Computed values

r²SCAN+U run on EuCuC2O6 (space group C2/c, monoclinic) finished: C 2p electron count per atom (filled states) = 1.4, C 2p-band center vs. E_F (occupied states) = -7.79 eV, O 2p electron count per atom (filled states) = 4.7, O 2p-band center vs. E_F (occupied states) = -4.99 eV
r²SCAN+U run on ZnMnO2 (space group Pna21) finished: Zn 3d electron count per atom (filled states) = 9.9, normalized first moment of the occupied Zn 3d projected density of states about the VBM = -5.01 eV, Mn 3d electron count per atom (filled states) = 5.2, normalized first moment of the occupied Mn 3d projected density of states about the VBM = -2.04 eV, O 2p electron count per atom (filled states) = 5.3, normalized first moment of the occupied O 2p projected density of states about the VBM = -3.41 eV
r²SCAN+U+rVV10 run on Mn2Tl3LiBr9 (space group P-3m1, trigonal) finished: Tl 6s electron count per atom (filled states) = 2.0, Tl 6s-band center vs. E_F (occupied states) = -3.84 eV, Tl 6p electron count per atom (filled states) = 0.7, Mn 3d electron count per atom (filled states) = 5.2, Mn 3d-band center vs. E_F (occupied states) = -3.92 eV, Br 4p electron count per atom (filled states) = 5.5
r²SCAN+U run on Na2Tl2CoF6 (space group C2/m) finished: F 2p electron count per atom (filled states) = 5.7, normalized first moment of the occupied F 2p projected density of states about the VBM = -3.53 eV
r²SCAN+rVV10 run on Yb(IO3)3·2H2O (space group P-1, triclinic) finished: I 5p electron count per atom (filled states) = 2.2, normalized first moment of the occupied I 5p projected density of states about the VBM = -5.01 eV, O 2p electron count per atom (filled states) = 4.9, normalized first moment of the occupied O 2p projected density of states about the VBM = -2.48 eV
r2SCAN run on Ga4Pt3IrSr2 (space group P-4m2, tetragonal) finished: Ir 5d electron count per atom (filled states) = 8.2, Ir 5d-band center vs. E_F (occupied states) = -2.55 eV, Pt 5d electron count per atom (filled states) = 9.1, Pt 5d-band center vs. E_F (occupied states) = -3.62 eV, Ga 4s electron count per atom (filled states) = 1.3, Ga 4s-band center vs. E_F (occupied states) = -6.77 eV
r²SCAN+rVV10 run on C9H13AgBr2N4S (space group P-1) finished: H 1s electron count per atom (filled states) = 0.6, normalized first moment of the occupied H 1s projected density of states about the VBM = -6.88 eV, S 3p electron count per atom (filled states) = 4.5, normalized first moment of the occupied S 3p projected density of states about the VBM = -2.19 eV, Br 4p electron count per atom (filled states) = 5.7, normalized first moment of the occupied Br 4p projected density of states about the VBM = -1.61 eV
r2SCAN run on InZnCuNb (space group Pmmm, orthorhombic) finished: In 5s electron count per atom (filled states) = 1.2, In 5s-band center vs. E_F (occupied states) = -6.18 eV, In 5p electron count per atom (filled states) = 2.5, In 5p-band center vs. E_F (occupied states) = -3.32 eV
r2SCAN run on Sn2Co2Sc2C (space group C2/m, monoclinic) finished: Sc 3d electron count per atom (filled states) = 1.9, Sc 3d-band center vs. E_F (occupied states) = -2.42 eV, Co 3d electron count per atom (filled states) = 7.9, Co 3d-band center vs. E_F (occupied states) = -2.14 eV, Sn 5s electron count per atom (filled states) = 1.4, Sn 5s-band center vs. E_F (occupied states) = -7.99 eV
r2SCAN run on CsTh2P3O12 (space group C2/c, monoclinic) finished: Cs 5p electron count per atom (filled states) = 6.0, normalized first moment of the occupied Cs 5p projected density of states about the VBM = -5.21 eV, Th 6d electron count per atom (filled states) = 1.3, normalized first moment of the occupied Th 6d projected density of states about the VBM = -3.73 eV, Th 5f electron count per atom (filled states) = 0.5, normalized first moment of the occupied Th 5f projected density of states about the VBM = -2.39 eV
r2SCAN run on Ca2Co2Ge2C (space group C2/m) finished: Co 3d electron count per atom (filled states) = 7.9, Co 3d-band center vs. E_F (occupied states) = -2.37 eV, Ge 4s electron count per atom (filled states) = 1.6, Ge 4s-band center vs. E_F (occupied states) = -8.88 eV, Ge 4p electron count per atom (filled states) = 3.4, Ge 4p-band center vs. E_F (occupied states) = -2.90 eV
r²SCAN+rVV10 run on (NH4)2PdCl6 (space group P21/c) finished: Cl 3p electron count per atom (filled states) = 5.4, normalized first moment of the occupied Cl 3p projected density of states about the VBM = -1.49 eV
r2SCAN run on AgPd3Sr2 (space group P63/mmc, hexagonal) finished: Pd 4d electron count per atom (filled states) = 9.6, Pd 4d-band center vs. E_F (occupied states) = -2.58 eV, Ag 4d electron count per atom (filled states) = 9.9, Ag 4d-band center vs. E_F (occupied states) = -5.07 eV
r2SCAN run on NbHfC (space group Pmn21, orthorhombic) finished: Hf 5d electron count per atom (filled states) = 2.9, Hf 5d-band center vs. E_F (occupied states) = -2.44 eV, Nb 4d electron count per atom (filled states) = 4.0, Nb 4d-band center vs. E_F (occupied states) = -2.41 eV, C 2p electron count per atom (filled states) = 3.3, C 2p-band center vs. E_F (occupied states) = -3.78 eV
r2SCAN run on Sn2Sr6O (space group P21/c, monoclinic) finished: Sn 5s electron count per atom (filled states) = 1.7, normalized first moment of the occupied Sn 5s projected density of states about the VBM = -6.75 eV, Sn 5p electron count per atom (filled states) = 4.4, normalized first moment of the occupied Sn 5p projected density of states about the VBM = -1.36 eV, O 2p electron count per atom (filled states) = 5.4, normalized first moment of the occupied O 2p projected density of states about the VBM = -4.59 eV
r²SCAN+U run on ZnFeO(BO3) (space group Pmc21) finished: Zn 3d electron count per atom (filled states) = 9.9, normalized first moment of the occupied Zn 3d projected density of states about the VBM = -4.18 eV, Fe 3d electron count per atom (filled states) = 5.6, normalized first moment of the occupied Fe 3d projected density of states about the VBM = -6.04 eV, B 2p electron count per atom (filled states) = 1.0, normalized first moment of the occupied B 2p projected density of states about the VBM = -5.26 eV
r2SCAN run on RbNaB2F8 (space group R-3m, rhombohedral) finished: Rb 4p electron count per atom (filled states) = 6.0, normalized first moment of the occupied Rb 4p projected density of states about the VBM = -5.84 eV, B 2p electron count per atom (filled states) = 0.8, normalized first moment of the occupied B 2p projected density of states about the VBM = -3.97 eV, F 2p electron count per atom (filled states) = 5.6, normalized first moment of the occupied F 2p projected density of states about the VBM = -1.76 eV
r²SCAN+rVV10 run on C16H20N2O2 (space group P1, triclinic) finished: N 2p electron count per atom (filled states) = 3.3, normalized first moment of the occupied N 2p projected density of states about the VBM = -4.61 eV
r2SCAN run on Ga2SrGe (space group Pnma, orthorhombic) finished: Ga 4s electron count per atom (filled states) = 1.2, Ga 4s-band center vs. E_F (occupied states) = -6.60 eV, Ga 4p electron count per atom (filled states) = 2.4, Ga 4p-band center vs. E_F (occupied states) = -3.30 eV, Ge 4s electron count per atom (filled states) = 1.4, Ge 4s-band center vs. E_F (occupied states) = -8.58 eV
r²SCAN+rVV10 run on C10H7BF2 (space group P21/c, monoclinic) finished: C 2p electron count per atom (filled states) = 2.9, normalized first moment of the occupied C 2p projected density of states about the VBM = -4.78 eV, H 1s electron count per atom (filled states) = 0.7, normalized first moment of the occupied H 1s projected density of states about the VBM = -5.96 eV, B 2p electron count per atom (filled states) = 1.1, normalized first moment of the occupied B 2p projected density of states about the VBM = -6.83 eV
r2SCAN run on RhSrO3 (space group Cmcm, orthorhombic) finished: Rh 4d electron count per atom (filled states) = 7.0, Rh 4d-band center vs. E_F (occupied states) = -3.42 eV, O 2p electron count per atom (filled states) = 5.0, O 2p-band center vs. E_F (occupied states) = -3.54 eV
r²SCAN+U run on Ni3CuK4F12 (space group I4/mmm, tetragonal) finished: K 3p electron count per atom (filled states) = 6.0, normalized first moment of the occupied K 3p projected density of states about the VBM = -11.26 eV, Cu 3d electron count per atom (filled states) = 9.1, normalized first moment of the occupied Cu 3d projected density of states about the VBM = -3.46 eV, Ni 3d electron count per atom (filled states) = 8.1, normalized first moment of the occupied Ni 3d projected density of states about the VBM = -2.34 eV
r2SCAN run on PtPd2Ni2Fe2 (space group C2/m, monoclinic) finished: Pt 5d electron count per atom (filled states) = 9.1, Pt 5d-band center vs. E_F (occupied states) = -3.79 eV
r2SCAN run on In3O7P (space group R3m, rhombohedral) finished: In 5s electron count per atom (filled states) = 0.5, normalized first moment of the occupied In 5s projected density of states about the VBM = -4.61 eV, In 5p electron count per atom (filled states) = 0.7, normalized first moment of the occupied In 5p projected density of states about the VBM = -3.11 eV, P 3p electron count per atom (filled states) = 1.1, normalized first moment of the occupied P 3p projected density of states about the VBM = -4.68 eV
r2SCAN run on Ni3NbP2 (space group Pm, monoclinic) finished: Nb 4d electron count per atom (filled states) = 4.5, Nb 4d-band center vs. E_F (occupied states) = -3.42 eV, Ni 3d electron count per atom (filled states) = 8.9, Ni 3d-band center vs. E_F (occupied states) = -2.43 eV, P 3p electron count per atom (filled states) = 3.7, P 3p-band center vs. E_F (occupied states) = -5.57 eV
r²SCAN+rVV10 run on C10H4ClMnO4S (space group P-1, triclinic) finished: Mn 3d electron count per atom (filled states) = 6.0, normalized first moment of the occupied Mn 3d projected density of states about the VBM = -2.29 eV, H 1s electron count per atom (filled states) = 0.7, normalized first moment of the occupied H 1s projected density of states about the VBM = -6.20 eV, C 2p electron count per atom (filled states) = 2.5, normalized first moment of the occupied C 2p projected density of states about the VBM = -5.49 eV
r2SCAN run on ZnFr2Ge (space group Cmcm, orthorhombic) finished: Zn 3d electron count per atom (filled states) = 10, normalized first moment of the occupied Zn 3d projected density of states about the VBM = -7.12 eV, Ge 4s electron count per atom (filled states) = 1.7, normalized first moment of the occupied Ge 4s projected density of states about the VBM = -7.53 eV, Ge 4p electron count per atom (filled states) = 4.1, normalized first moment of the occupied Ge 4p projected density of states about the VBM = -1.27 eV
r2SCAN run on Ga2Au2ScLa (space group P-3m1, trigonal) finished: La 5d electron count per atom (filled states) = 2.0, La 5d-band center vs. E_F (occupied states) = -2.33 eV, La 4f electron count per atom (filled states) = 0.2, La 4f-band center vs. E_F (occupied states) = -1.69 eV, Sc 3d electron count per atom (filled states) = 1.8, Sc 3d-band center vs. E_F (occupied states) = -2.33 eV
r2SCAN run on Zn4Mg4Ba3 (space group I-43m, cubic) finished: Ba 5p electron count per atom (filled states) = 6.0, Ba 5p-band center vs. E_F (occupied states) = -14.16 eV, Zn 3d electron count per atom (filled states) = 10, Zn 3d-band center vs. E_F (occupied states) = -7.23 eV
r²SCAN+U run on NiRa2Te3O12 (space group R-3m, rhombohedral) finished: O 2p electron count per atom (filled states) = 5.1, normalized first moment of the occupied O 2p projected density of states about the VBM = -3.02 eV
r2SCAN run on AgAlO2 (space group P63/mmc) finished: Ag 4d electron count per atom (filled states) = 9.7, normalized first moment of the occupied Ag 4d projected density of states about the VBM = -3.35 eV, Al 3p electron count per atom (filled states) = 0.7, normalized first moment of the occupied Al 3p projected density of states about the VBM = -4.69 eV, O 2p electron count per atom (filled states) = 5.1, normalized first moment of the occupied O 2p projected density of states about the VBM = -3.71 eV
r2SCAN run on BaRh2Ge4S6 (space group Pbca) finished: Ge 4p electron count per atom (filled states) = 2.2, S 3p electron count per atom (filled states) = 4.6, normalized first moment of the occupied S 3p projected density of states about the VBM = -2.84 eV